DFT results

With one-shot HSE06 on r²SCAN+rVV10 orbitals and geometries, we obtain for a free-standing (011) slab of polar orthorhombic (Pca21) HfO2 with 8 cation layers (polar axis: c, adsorbed H2O: 2 per face, cell area: 37 Å²) (remark: the same calculation in r2SCAN+rVV10 missed its lab check; includes the effect of the field from its faces' net charge; the bare film is only metastable) an energy of adsorption on the initially bare film, per H2O (negative when energetically favoured) of -1.563 eV.